DFT results

| Formula | Case | Theory | Remark | Result |
|---|---|---|---|---|
| β-gallium oxide | Li_Ga–Li_Ga complex, most favourable atomic arrangement for each defect charge | HSE06 | the pair may not be bound; not checked against measurements | Ω_rel for q = -3 with EF at the valence-band maximum 5.8 Å^3; defect relaxation volume in charge state -3 at EF = E_CBM -16.5 Å^3 |
| tetragonal perovskite barium titanate | C_i defect | r²SCAN with HSE06 band edges | the perfect host is probably unstable at 0 K; a lower state may be missing | zero-phonon line for hole capture in charge state 0 2.22 eV; reorganisation energy λ for hole capture by a centre of charge 0 0.95 eV; average vibrational quantum for hole capture by a center of charge 0 77 meV; lower-bound Huang-Rhys factor for capture of a hole by the defect with charge 0 12.4; classical activation energy for non-radiative capture of a hole by the defect with charge 0 0.42 eV; 300 K emission peak width (FWHM) for capture of a VBM hole by the 0 charge state 0.67 eV |